Simulation summary

Crystal	Theory	Shortest I-Al distance (adsorbate I, surface Al) [Å]	Intra-adsorbate Al–Br bond length [Å]	Longest aluminum-iodine bond length in the adsorbate [Å]
AlBrI3 surface species on an Al3Ti(110) slab with aluminum termination	rev-vdW-DF2	2.91	2.27	2.62